r2SCAN gives perovskite PbRuO3 (Pnma) a magnetic moment per atom of 0.4 Bohr magnetons per atom. r2SCAN+rVV10 predicts that TiV2O4 (titanium vanadium oxide) (Cmmm) has a magnetic moment per atom of 0.0 Bohr magnetons per atom. r2SCAN+rVV10 gives MAX-phase Mn2GaC a magnetic moment per atom of 0.0 Bohr magnetons per atom. r2SCAN+rVV10 predicts that Bi8RhAs7S24 (P1) has a magnetic moment per atom of 0.0 Bohr magnetons per atom. r2SCAN gives Ba4Pt intermetallic (P2/m) (remark: the magnetic order is undecided) a magnetic moment per atom of 0.1 Bohr magnetons per atom. r2SCAN gives FeCo5Al4 (R-3m) a magnetic moment per atom of 0.0 Bohr magnetons per atom. HSE06+D3 gives InSbO4 (Cmmm) a magnetic moment per atom of 0.0 Bohr magnetons per atom. r2SCAN predicts that Gd4Si3S12 (P21/c) (remark: the magnetic order is undecided) has a magnetic moment per atom of 0.7 Bohr magnetons per atom. r2SCAN gives Ag3Sn2Si3P6 (I-43m) a magnetic moment per atom of 0.0 Bohr magnetons per atom. r2SCAN predicts that Sr3InO (strontium indium oxide) (Pm-3m) (remark: the magnetic order is undecided) has a magnetic moment per atom of 0.1 Bohr magnetons per atom. r2SCAN+rVV10 gives BaZnGe (barium zinc germanide) (P63/mmc) a magnetic moment per atom of 0.0 Bohr magnetons per atom. HSE06 gives Ag16In8B8OS31 (P1) a magnetic moment per atom of 0.0 Bohr magnetons per atom. r2SCAN+rVV10 predicts that RbAuSnSe3 (rubidium gold tin selenide) (P4cc) has a magnetic moment per atom of 0.0 Bohr magnetons per atom. r2SCAN+rVV10 gives La3Ir4Ge4 (lanthanum iridium germanide) (Immm) a magnetic moment per atom of 0.0 Bohr magnetons per atom. r2SCAN predicts that zirconium nitride fluoride (P21/c) has a magnetic moment per atom of 0.0 Bohr magnetons per atom. r2SCAN gives MnTaO4 (manganese tantalum oxide) (I41md) a magnetic moment per atom of 0.7 Bohr magnetons per atom.